DFT results

Q: What does DFT (LDA) give for tetragonal In2ZnLa3 (space group P4/mmm, No. 123) (+2.25% biaxial (001) strain at constant perpendicular cell length)?
A: The DOS within ~0.2 eV of EF is 0.888 states/eV per atom, the strain energy is 9.336 meV/atom and the average in-plane stress (tensile positive) is 2.436 GPa.

Q: What does DFT-PBEsol give for Ti6CSb2 (space group P-62m)?
A: The DOS within ~0.2 eV of EF is 0.942 states/eV per atom, the isotropic shear modulus μ (Hill approximation) is 76.32 GPa, the isotropic Young's modulus in the Voigt–Reuss–Hill (VRH) scheme is 194.5 GPa, the elastic stiffness c11 is 240.4 GPa, the elastic stiffness c12 is 92.25 GPa and the elastic stiffness c13 is 106.3 GPa.